formula, case, method, remark, result
alpha-cristobalite SiO2 (101) surface carrying 4.9 × 10¹⁴ single silanols/cm², "band of the Si-O stretch of OH bonded to Si (mixed with the bend of OH bonded to Si; motion of the slab's own bonds; the lower in wavenumber of 2 such; one mode per cell) at the reacting site before the step O-MoOCl3* + H2S → O-MoOCl2(SH)* + HCl (earlier: MoOCl4 binds at O-H and loses Cl as HCl), cell area 1.6 nm²", r2SCAN+rVV10, "such values missed their lab check in r2SCAN+rVV10; less sure, as it couples to atoms that were held", band position (harmonic approximation) 881 cm-1
amorphous HfO2 with 6.7 F per nm², "surface Hf atom (bonded to 3 O, 4 F and H; 2.7 Å below the adsorbate-free surface's top heavy atom) beside intact adsorbed Si2H6, coverage 0.84 per nm²", r2SCAN on r2SCAN+rVV10 geometries, "one small patch, and a learned potential made the glass; the surface is metastable, as it has a lower form", Hf Bader charge (ground state) 2.68 e; Bader charge of Hf with the core hole (hole charge included) 2.84 e